| crystal | space group | method | result |
|---|---|---|---|
| Cu3Ti2Nb2O12 | C2/m | r2SCAN+U | size of the Nb NMR quadrupolar coupling CQ 21.7 MHz; highest nuclear quadrupole resonance frequency of niobium 3.36 MHz |
| Sr2Bi2Se5 | P-3m1 | r2SCAN+rVV10 | effective mass of conduction electrons within the a–b plane 0.21 m_e; electron effective mass along c 1.1 m_e |
| Y3Te2S | I4/mmm | r2SCAN+rVV10 | wavelength of the reflectance dip 440 nm; R_min at the reflectivity dip 18 % |
| Cu5ZnSi | Cmcm | DFT-r2SCAN | Cu 3d projected DOS at the Fermi level (states/eV per Cu atom) 0.064; Zn 3d projected DOS at the Fermi level (states/eV per Zn atom) 0.004; Si 3p projected DOS at the Fermi level (states/eV per Si atom) 0.29 |
| BaFe(AsO4)2 | C2 | DFT-HSE06 | calculated minimum direct band gap 2.25 eV |
| Ca2PtO4 | Cmmm | DFT-r2SCAN | splitting of the top two valence bands 0.48 eV |
| BaInTaO5 | C2/c | DFT-r2SCAN | 5d-projected electron count per Ta site in the occupied bands 2.3; VBM-referenced center of mass of the occupied Ta 5d partial DOS -3.34 eV; 2p-projected electron count per O site in the occupied bands 5.0; VBM-referenced center of mass of the occupied O 2p partial DOS -1.92 eV |
| YNi3ZnAl | P2/m | DFT-r2SCAN | product of resistivity and electron mean free path along the least favourable axis 14.2 ×10⁻¹⁶ Ω m² |
| Rh3AuB | R-3m | DFT-r2SCAN | product of resistivity and electron mean free path along the least favourable axis 19.9 ×10⁻¹⁶ Ω m² |
| HfZrSb | I4/mmm | DFT-r2SCAN | 5p-projected electron count per Sb site in the occupied bands 3.6; centre of gravity of the occupied Sb 5p states with respect to the Fermi energy -3.97 eV |
| Ti3Ta3Ir2 | R32 | DFT-r2SCAN | absorption cross section per particle volume (C_abs/V) for a small sphere immersed in water, 400 to 700 nm 11 μm²/μm³; absorption cross section per particle volume (C_abs/V) for a small sphere immersed in water, 700 to 1350 nm 3.4 μm²/μm³ |
| La3Zn9Ga2 | Immm | DFT-r2SCAN | Bader partial charge averaged over La sites 1.41 e; Bader partial charge averaged over Zn sites -0.38 e; Bader partial charge averaged over Ga sites -0.40 e |